DFT results

[PBEsol+D3(BJ)] Hg2Li2RbCsTe4 [Cmm2] (remark: doubtful: it includes the strain energy of another functional's geometry): mixing enthalpy with respect to Cmme CsLiHgTe2 and Cmme RbLiHgTe2 = 1.713 meV atom⁻¹